DFT results

compound	space group	method	resistivity × MFP, worst axis [×10⁻¹⁶ Ω m²]	degree of spin polarization of the current [%]
hafnium cobalt phosphide Hf3Co6P5	Pmmn	DFT-r2SCAN	41.2	-4